PH* + * → H* + P* on Al/Ru-terminated RuAl(110), with * a surface site / harmonic transition-state theory on optB88-vdW//rev-vdW-DF2 (remark: the same calculation in rev-vdW-DF2 missed its lab check on barriers) / log10 k_f(200 °C) in s⁻¹: 9.9 / log10 k_f(300 °C) in s⁻¹: 10.4 / log10 k_f(400 °C) in s⁻¹: 10.8 / log10(k_rev/s⁻¹) at 300 °C, per site at unit coverages: 3.1
clean GaAs(111)B-2×2, reaction InCl(g) → InCl* (adsorption of a growth species), 1.66 nm² cell / r2SCAN+rVV10 (remark: not checked against measurements; a bond of the slab itself opens) / E_ad (< 0 for a bound adsorbate): -0.98 eV
Zr at the coincidence interface of Ru(0001) with N-terminated TiN(111), one solute atom per 1.01 nm², matched at 16:13 surface cells, rotated by 13.9°, TiN strained by 0.3% and 0.3% / r2SCAN (remark: not checked against measurements; an idealized interface, with no sites tried inside the TiN) / solute free-surface segregation energy, Ru fracture surface vs bulk Ru substitutional site (negative if favourable): -1.54 eV
gas-phase dissociative electron attachment e⁻ + InMe(OtBu) → InMe⁻ + OtBu / CCSD(T)//ωB97X-D3(BJ) (remark: not checked against measurements) / reaction threshold energy from thermochemistry at 0 K: 1.86 eV
reaction Rh(cod)* + O* → Rh(cyclo[CCH2CH2CHCHCH2CH2CH])* + OH* on Rh(100), cod: 1,5-cyclooctadiene / rev-vdW-DF2 (remark: this method puts whole depositions too far uphill) / Δ_rE for separately adsorbed species: -0.21 eV
cubic boron nitride, O-C pair (O_N–C_N), charge +1, spin 1/2, about C1 symmetry, nucleus: B with 1 C at 1.53 Å, 2 N at 1.53 to 1.54 Å and 1 O at 1.67 Å, 1.53 Å from the atom with the most spin / HSE06 / ¹¹B quadrupolar coupling constant C_Q: 3.01 MHz / asymmetry parameter of the electric-field-gradient (EFG) tensor: 0.65 / integrated spin magnetization in the atom's Voronoi volume: 0.001 electrons / s-orbital spin population in the atom's PAW sphere: -0.003 electrons / atomic p spin population ρ_p (PAW sphere): -0.005 electrons
BAs (F-43m) with Sn on 3.12% of the B sites (1.1×10²¹ cm⁻³), periodic array of neutral dopants, at the undoped r2SCAN lattice, no spin-orbit coupling / TASK on r2SCAN geometries (remark: the same calculation in HSE06 missed its lab check) / Fermi level position with respect to the valence band edge (E_F − E_v): 1.723 eV / electron optical mass: 0.362 m0 / bare plasma energy: 2.09 eV
tetragonal iridium oxide in P42/mnm, interstitial vanadium diffusion / r2SCAN (remark: not checked against measurements) / migration barrier E_m (∥ [001]): 0.13 eV / 3D migration barrier: 1.84 eV / transition-state solution energy of V, highest saddle, vs. elemental bulk V: -0.58 eV
O vacancy plus added NH near the interface between amorphous SiO2 and the amorphous InGaZnO4 beneath it, 0.3 Å from interface 1 on the amorphous SiO2 side / HSE06 (remark: one site in one model; the passivant doesn't stay bonded at the defect; not checked against measurements) / NH binding energy (positive = bound) vs. the free radical, charge state +1 before and after: 5.24 eV
amorphous phase of In-Ga-Zn-O with 1:3:2 cation stoichiometry, In atom (with a share of the trapped electrons; neighbours O at 2.15, 2.16 and 2.35 Å; nearest metal Ga at 2.74 Å; 1.79 Å from the defect) at an O vacancy (charge 0; the missing O was bonded to 1 In and 2 Ga; nearest metals Ga at 1.8 Å, In at 1.8 Å, Ga at 2.8 Å, Ga at 3.3 Å and Zn at 3.3 Å) / HSE06 on r2SCAN geometries (remark: such values missed their lab check, which had only other elements; a learned potential made the glass) / ¹¹⁵In quadrupolar coupling constant C_Q: 323 MHz / EFG tensor asymmetry: 0.73
a single Zr adatom on W(211) / PBEsol (remark: the same calculation in r2SCAN+rVV10 missed its lab check on barriers) / hopping diffusion barrier E_hop along the lowest-barrier direction: 0.544 eV / hopping barrier in the direction with the second-lowest diffusion barrier: 2.860 eV / activation energy for adatom exchange with a surface atom: 2.212 eV
α-cristobalite SiO2(101) with 4.9 single Si-OH groups per nm², reaction O-Zr(NMe2)3* + O3 → O-Zr(NMe2)2(NMeCH2-OOOH)* (oxidant's insertion; following O-H* + Zr(NMe2)4 → O-Zr(NMe2)3* + HNMe2; the grafted Zr is bonded to one O and one OH of the surface), lateral cell area of 1.63 nm² / HSE06-D3(BJ)//r2SCAN+rVV10 (remark: not checked against measurements; the starting surface has a lower form) / energy of reaction from isolated reactants to product, at the best site identified: -2.79 eV
intermediate in the aqueous cleavage of the Si-Si bond of SiH(SiH3)2-SiH3 (a cluster model of silicon) by F⁻, no further explicit waters, etchant at 1 mol/L, associative path; at this point: adduct / ωB97M-V/SMD//B3LYP-D4 / Wiberg bond index of the Si–Si bond to the leaving group: 0.96 / intrinsic atomic orbital (IAO) charge on the Si center: 0.45 e / q_IAO(leaving Si): 0.33 e / bond order (Wiberg) of the new Si–F linkage: 0.33
gallium nitride, vacancy-Mn pair (V_N–Mn_Ga), overall spin moment 4 μB when the defect charge is +1, 5 μB when it is 0, metastable arrangement when it is +1 / DD-r2SCAN + one-dimensional multiphonon theory with HSE06 coupling (remark: from an extrapolated curve; such values missed their lab check badly, and real capture can be far faster) / σ_p(T = 300 K) for direct multiphonon capture of a hole at a defect of charge 0: 1.3e-17 cm²
zinc oxide, vacancy-Cu pair (V_O–Cu_Zn), net spin moment: 0 μB for charge +1, 1 μB for charge 0 / r2SCAN (remark: one charge is never the lowest (negative U)) / generalised configuration coordinate offset ΔQ between the +1 and 0 charge states: 11.12 amu^½ Å / ΔR_max between charge states +1 and 0: 0.82 Å
N replacing Si near the interface of Si3N4 on Si(001), 9.0 Å deep in Si, measured from interface 2 / TASK (remark: one site in one model; one charge is only metastable; the same calculation in HSE06 missed its lab check) / (+1/0) charge transition level above the Si VBM: -0.19 eV